Computed values

When an O atom (neighbours Ga at 1.90 Å (which has 4 O), Zn at 2.04 Å (4 O), Zn at 2.19 Å (4 O), In at 2.21 Å (5 O); 2.19 Å from the defect) at an O vacancy (charge 0; the missing O was bonded to 3 In and 1 Zn; nearest metals In at 2.2 Å, In at 2.3 Å, Zn at 2.4 Å, Zn at 3.2 Å and Zn at 3.2 Å) in amorphous phase of In-Ga-Zn-O with 2:1:3 cation stoichiometry (broadening = 1 eV, energy calibrated to expt. ZnO peak) is calculated with LAK with a full core hole on r2SCAN geometries (remark: not checked against measurements; a learned potential made the glass; it may ionize in a larger cell; includes a lasting rearrangement of the glass), the σ_peak (O K-edge absorption, 1st of 2 peaks) is 1.17 Mb and the X-ray absorption cross-section σ at the 2nd of 2 O K-edge peaks is 0.40 Mb.
When the aqueous cleavage of the Si-Si bond of SiF3-SiH2F (a cluster model of silicon) by OH⁻ (3 further explicit waters, etchant at 1 mol/L, associative path) is calculated with DLPNO-CCSD(T)/CBS//B3LYP-D4 plus ωB97M-V/SMD solvation (remark: this method missed its lab check; no saddle was found, so a constrained structure stands in for it), the G(TS1) − G(separated reactants) for Si–O formation at 25 °C is 32.2 kJ/mol.
When the gas-phase ligand exchange Sc(N(CH3)2)3 + Zn(C2H5)2 → Sc(N(CH3)2)2(C2H5) + Zn(N(CH3)2)(C2H5) is calculated with collision-limit rate theory on ωB97M-V//ωB97X-D3(BJ) (remark: not checked against measurements; no saddle was found, and the real rate may be far lower), the upper bound on log₁₀(k∞/k_coll) at 100 °C is -9.4, the upper bound on log₁₀(k∞/k_coll) at 200 °C is -7.2, the upper bound on log₁₀(k∞/k_coll) at 300 °C is -5.7 and the upper bound on log₁₀(k∞/k_coll) at 400 °C is -4.7.
When the Cu interstitial adjacent to a Mg-for-Al substitution (Cu_i–Mg_Al) in corundum (Al2O3) (charge -1, spin 1/2, about C3 symmetry, nucleus: O with 4 Al at 1.85 to 1.98 Å, 3.39 Å from the atom with the most spin, mean of 3 alike) is calculated with HSE (remark: this charge is never the stable one), the Np↑ − Np↓ in the atom's PAW sphere is 0.001 electrons.
When a Zn atom (bonded to 4 O; 3.88 Å from the defect) at an O vacancy holding one H (charge -1; as H on metal; the missing O was bonded to 1 In and 3 Zn; nearest metals Zn at 1.5 Å, Zn at 1.9 Å, In at 2.2 Å, Zn at 2.7 Å and Zn at 2.9 Å) in amorphous In-Zn oxide (In:Zn = 1:3) is calculated with r²SCAN (remark: not checked against measurements; a learned potential made the glass; it may ionize in a larger cell; metals trap two of the electrons, and in HSE06 such forms are almost never as stable as charge +1; without the cell's charged background, about 0.2 eV higher per unit of positive charge; with the core hole its sign may differ), the initial-state Zn 1s core-level shift (CLS) from the mean Zn binding energy in the defect-free film is -0.26 eV and the initial-state chemical shift of the Zn 1s XPS binding energy from the same atom's defect-free value is 0.04 eV.
We ran r2SCAN+rVV10 on r2SCAN geometries on an extra Ir atom in amorphous Si2N2O (charge +1, Fermi level at mid-gap, mean over cells' lowest sites) (remark: not checked against measurements; a learned potential made the glass; the guest binds to a flaw of the glass in some cells) and found that its dissolution energy relative to bulk Ir is 3.83 eV and its insertion energy relative to an isolated Ir atom is -3.75 eV.
When O trapped at a vacancy of Mo in MoSi2 (space group I4/mmm) is calculated with r²SCAN (remark: not checked against measurements), the base-10 logarithm of the number of vacancies per host atom needed to bind half of the oxygen atoms at 100 °C is -47.3, the base-10 logarithm of the number of vacancies per host atom needed to bind half of the oxygen atoms at 400 °C is -26.7 and the base-10 logarithm of the number of vacancies per host atom needed to bind half of the oxygen atoms at 800 °C is -17.1.
When a Nb-for-Hf substitution adjacent to a N-for-O substitution (Nb_Hf–N_O) in monoclinic HfO2 (space group P21/c) (charge -1, spin 1/2, on the O site with 4 Hf at a mean 2.20 Å, about C1 symmetry, nucleus: O with 2 Hf at 2.03 to 2.12 Å and 1 Nb at 2.10 Å, 2.1 Å from the atom with the most spin) is calculated with PBEsol on HSE06 geometries (remark: the sign means little, as η is near 1), the ¹⁷O quadrupole coupling constant is 1.08 MHz.
When gaseous La(NEtMe)2(OH) (name: bis(ethylmethylamido)(hydroxo)lanthanum) is calculated with binary-encounter-Bethe (BEB) theory on G0W0 levels//ωB97X-D3(BJ) (remark: not checked against measurements), the total EI cross section (8 eV) is 0.260 Å², the total EI cross section (10 eV) is 1.30 Å², the total EI cross section (12 eV) is 2.90 Å², the total EI cross section (15 eV) is 6.41 Å², the total EI cross section (20 eV) is 13.4 Å² and the total EI cross section (30 eV) is 23.2 Å².
We ran HSE on interstitial C near the interface of SiO2 on 4H-SiC(11-20) (0.7 Å into the 4H-SiC from interface 2, bonded to 1 C + 3 Si at charge +2, bonded to 1 C + 3 Si at charge -2) (remark: one site in one model; its depth differs with its charge) and found that its spin-only total magnetic moment of the supercell, charge state +1 is 1 Bohr magnetons, its minimum bond length at the C atom (C–C bond), charge state +1 is 1.442 angstrom, its IAO charge of the C atom, charge state +1 is -0.72 e and its highest Hirshfeld atomic spin density, on C, q = +1 is 0.49 Bohr magnetons.
When one N2 molecule in non-crystalline SiOₓ of composition x = 1.75 (Si40O70 cell) (min.-energy site, 1 cell, d(center–nearest atom) = 3.23 Å in pristine glass, min. contact d(N···O) = 3.11 Å) is calculated with PBE0-D3(BJ) on r2SCAN+rVV10 geometries (remark: not checked against measurements; the glass is a bond-switching model), the binding energy of the dissolved species in the host (free gas as zero, negative if bound) is -0.29 eV.
We ran ωB97M-V/SMD//B3LYP-D4 on Cd-Te bond breaking by HCl(aq) in CdTe modeled as a Cd(OH)(H2O)2-TeH cluster (with 3 extra waters treated explicitly, 1 mol L⁻¹ preassembled etchant, metal first coordinates the incoming group) (remark: this method missed its lab check; the metal has fewer neighbors than in many solids, so may react far more easily than its film; the metal may hold too few waters; ωB97M-V's barriers on metals are below measured ones) and found that its Gibbs free energy barrier at 25 °C (largest rise from the reactants or any preceding minimum) is 57.0 kJ/mol and its base-10 logarithm of the per-bond Eyring rate in s⁻¹ at 25 °C and a pre-associated etchant concentration of 1 mol L⁻¹ is 2.8.
We ran DFT-LDA on antipolar orthorhombic (Pbca) HfO2 with Tb on 12.5% of the cation sites and compensating vacancies on 3.12% of the O sites (stress-free, one quasi-random Hf28Tb4O62 cell) (remark: not checked against measurements; 4f levels left out) and found that its theoretical band gap (counting any defect levels) is 3.81 eV.
When Gd on Ge's site in rutile GeO2 (space group P42/mnm) (with the pure elements as reservoirs) is calculated with r2SCAN with HSE06 band edges (remark: the guest's 4f shell is frozen; not checked against measurements), the formation energy with the Fermi level at midgap is -0.97 eV and the most stable charge state with the Fermi level at midgap is -1 e.
When Co diffusion along the Σ5(310)[001] symmetric tilt GB in bcc Nb is calculated with RPBE (remark: the same calculation in r2SCAN missed its lab check), the Em of the Co–vacancy complex on Nb sites, ∥ [001] is 1.48 eV and the Em of the Co–vacancy complex on Nb sites, ∥ [1-30] is 1.48 eV.
We ran PBEsol on rescaled r2SCAN geometries on cleavage on the (111) plane of TiSi2 (space group Fddd) (structure type C54, axis convention c > a > b, cut across a 0.93 Å interlayer gap, each face ending in Si atoms) (remark: not checked against measurements; may be of another magnetic state) and found that its ideal work of separation W_sep to create two unrelaxed surfaces is 4.76 J/m2 and its maximum traction under rigid separation (estimated at the r2SCAN peak-traction opening) is 30.7 GPa.
We ran BEEF-vdW on rescaled rev-vdW-DF2 geometries on the Zr_Si defect 2.1 Å beneath the Sc-terminated (010) surface of ScSi (c < a < b setting, Zr moves off the lattice site on relaxation) (remark: the same calculation in rev-vdW-DF2 missed its lab check on pure metals; a host atom moved far off its site) and found that its substitution energy of Zr for Si relative to bulk Zr and bulk Si is 2.98 eV.
We ran r2SCAN+rVV10 on the reaction O-Sn(OMe)3* + H2O → O-Sn(OH)(OMe)2* + MeOH (co-reactant's ligand exchange; following O-H* + Sn(OMe)4 → O-Sn(OMe)3* + MeOH; the grafted Sn is bonded to one O and one OH of the surface) on hydroxylated wurtzite ZnO(0001), with 5.6 bridging OH per nm² (1.08 nm² cell) (remark: the polar slab has an unscreened field) and found that its interatomic distance of the newly created Sn-O bond in the reaction product is 1.97 angstrom.
When a C atom (bonded to 3 H and N; C-N 1.45 Å; one of 4 alike) of intact adsorbed ZrCp(NMe2)3 on (2×1)-reconstructed Si(100) surface with each dimer atom capped by one F (surface coverage 0.85 nm⁻²) is calculated with r2SCAN+rVV10 (remark: at best metastable, as a reacted form is lower), the shortest C–H bond length is 1.09 angstrom, the distance from C to its farthest bonded H neighbor is 1.10 angstrom and the z − z(top heavy atom of the adsorbate-free surface) is 4.3 angstrom.
We ran B3LYP-D4/C-PCM on the scission of the Si-N bond of SiF3-N(SiH3)2 (a Si3N4 model cluster) by OH⁻ in aqueous solution (explicit solvation by 6 further H2O, 1 mol dm⁻³ etchant, by an associative mechanism) (remark: this method missed its lab check; ωB97M-V's Si-N barriers are far below those from measured etch rates) and found that its Gibbs free energy rise ΔG (25 °C, between the two barrier-defining points of ωB97M-V) is 78.4 kJ/mol.
We ran optB88-vdW//rev-vdW-DF2 on the reaction Ir(hfac)(CO)2* → Ir(CO)2* + hfac* on Ir(111) precovered with 6.2 CH3 per nm² (1.61 nm² cell, hfac: hexafluoroacetylacetonate) (remark: the same calculation in rev-vdW-DF2 missed its lab check on clean surfaces' barriers; the barrier may be too high, as the path starts above the reactants' lowest state) and found that its energy barrier for the surface reaction from the adsorbed initial state is 2.19 eV and its transition-state energy referenced to the vapor-phase reactant is 0.39 eV.
We ran RPBE//rev-vdW-DF2 on Ru(Me-amd)(CO) adsorbed on Ru(10-15) precovered with 11.8 O per nm² (1.35 nm² cell, Me-amd: N,N'-dimethylacetamidinate) (remark: the same calculation in rev-vdW-DF2 missed its lab check on clean surfaces; the search may have missed a lower arrangement of the layer; it binds differently on the clean surface) and found that its ΔΔE_ads vs. clean surface (positive = weaker binding) is 2.15 eV.
We ran r2SCAN+rVV10 on the reaction O-ZrCl(OH)2* + H2O → O-Zr(OH)3* + HCl (co-reactant's ligand exchange; following O-H* + ZrCl4 → O-ZrCl3* + HCl and then O-ZrCl3* + H2O → O-ZrCl2(OH)* + HCl and then O-ZrCl2(OH)* + H2O → O-ZrCl(OH)2* + HCl; the grafted Zr is bonded to one O and one OH of the surface) on low-cristobalite SiO2(101) carrying 4.9 single (Q³) SiOH groups per 100 Å² (1.63 nm² surface cell) and found that its Zr–O interatomic distance for the new bond in the product structure is 1.92 angstrom.
When a Ga atom (bonded to 4 O; 3.77 Å from the defect) at an O vacancy (charge +2; the missing O was bonded to 3 Ga; nearest metals Ga at 1.9 Å, Ga at 1.9 Å, Ga at 2.1 Å, Ga at 3.2 Å and Zn at 3.5 Å) in amorphous gallium zinc oxide with an atomic Ga:Zn ratio of 2:1 is calculated with r²SCAN (remark: not checked against measurements; a learned potential made the glass; includes a lasting rearrangement of the glass; without the cell's charged background, about 0.2 eV higher per unit of positive charge; with the core hole its sign may differ), the initial-state Ga 1s core-level shift (CLS) from the mean Ga binding energy in the defect-free film is 0.52 eV and the initial-state chemical shift of the Ga 1s XPS binding energy from the same atom's defect-free value is 0.19 eV.
When a S-for-N substitution adjacent to a B-for-Al substitution (S_N–B_Al) in AlN (charge 0, spin 1/2, about Cs symmetry, nucleus: Al with 4 N at 1.90 to 1.97 Å, 3.24 Å from the atom with the most spin) is calculated with r2SCAN on HSE06 geometries (remark: this charge is never the stable one), the e²qQ/h of ²⁷Al is 3.13 MHz and the Voronoi atomic spin population ρ is 0.026 electrons.
When an O atom (bonded to 1 In and 2 Ga; 2.67 Å from the defect) at an O vacancy holding one H (charge -1; as H on metal; the missing O was bonded to 3 Ga; nearest metals Ga at 1.6 Å, Ga at 2.1 Å, Ga at 2.9 Å, In at 3.1 Å and In at 3.4 Å) in amorphous indium gallium oxide with an atomic In:Ga ratio of 1:2 is calculated with HSE06 on r2SCAN geometries (remark: such values missed their lab check; a learned potential made the glass; metals trap two of the electrons, and in HSE06 such forms are almost never as stable as charge +1; includes a lasting rearrangement of the glass), the ¹⁷O quadrupole coupling constant (C_Q) is 5.27 MHz.
We ran r²SCAN on an extra Mo atom in amorphous SiO2 of ordinary density, built by bond switching (mean over cells' lowest sites) (remark: not checked against measurements; the glass is a bond-switching model; inside a band) and found that its triple donor level (3+/2+) above Ev is -0.08 eV.
When the reaction Rh(hfac)(CO)2* → Rh(CO)2* + hfac* on Rh(211) precovered with 5.6 CO per nm² (1.78 nm² cell, hfac: hexafluoroacetylacetonate) is calculated with optB88-vdW//rev-vdW-DF2 (remark: the same calculation in rev-vdW-DF2 missed its lab check on clean surfaces' barriers; the barrier may be too high, as the path starts above the reactants' lowest state; DFT didn't follow the whole path), the energy barrier for the surface reaction from the adsorbed initial state is 1.34 eV and the transition-state energy referenced to the vapor-phase reactant is -1.21 eV.
When In_3 cluster on the clean W-terminated WC(0001) surface (lowest-energy isomer identified, without surface reaction) is calculated with r2SCAN+rVV10 (remark: this method missed its lab check), the average adatom–adatom binding energy per atom of the cluster, isolated-adatom reference (positive = attractive) is 0.32 eV, the ΔE for detaching one adatom to infinite separation on the surface is 0.58 eV and the average binding energy per atom of the supported cluster, free-atom reference (positive = bound) is 3.33 eV.
When Zr(N(CH3)2)3 adsorbed on Al-terminated D023-ZrAl3(110) is calculated with optB88-vdW//rev-vdW-DF2 (remark: the same calculation in rev-vdW-DF2 missed its lab check), the energy of formation from Zr(s), CH4(g), NH3(g) and H2(g) is 1.62 eV.
When interstitial H (charge 0; spin moment 1 μB; 0.1 Å into the Si from the interface; nearest its centre are H at 0.0 Å, Si at 1.5 Å and Si at 2.3 Å) in a stack of atomistic model 2 of SiO2 on the (001) surface of silicon is calculated with PBEsol on HSE06 geometries (remark: atoms' shifts narrowly missed their lab check; one small model of the interface), the defect-induced initial-state ΔEB(Si 2p) for one atom at a distance of 3.0 Å from the defect center is -0.02 eV, the initial-state contribution to the defect-induced Si 2p binding-energy shift ΔEB, averaged over 2 atoms at a distance of 3.1 Å from the defect center is -0.01 eV, the defect-induced initial-state ΔEB(Si 2p) for one atom at a distance of 3.4 Å from the defect center is 0.02 eV, the defect-induced initial-state ΔEB(O 1s) for one atom at a distance of 3.5 Å from the defect center is 0.09 eV, the defect-induced initial-state ΔEB(Si 2p) for one atom at a distance of 3.5 Å from the defect center is -0.20 eV and the defect-induced chemical shift of the silicon 2p binding energy (initial state, one atom, lower-valued of 2 environments at 3.8 Å from the defect centre) is 0.02 eV.
When a C interstitial adjacent to a P-for-Si substitution (C_i–P_Si) in 4H-SiC (lowest formation energy configuration for each q) is calculated with HSE (remark: not checked against measurements), the ΔEf (q = -1, EF = E_VBM) at a hydrostatic volume change ΔV/V0 = -1.5% is 222 meV, the ΔEf (q = -1, EF = E_VBM) at a hydrostatic volume change ΔV/V0 = +1.5% is -218 meV, the strain-induced shift in formation energy under -2% in-plane biaxial strain on (001), q = -1, EF = E_VBM is 639 meV, the strain-induced shift in formation energy under +2% in-plane biaxial strain on (001), q = -1, EF = E_VBM is -851 meV, the change in defect formation energy at -1% strain under uniaxial stress along [100] for charge state -1, most favorable orientation, Fermi level at the VBM is -122 meV and the change in defect formation energy at +1% strain under uniaxial stress along [100] for charge state -1, most favorable orientation, Fermi level at the VBM is -287 meV.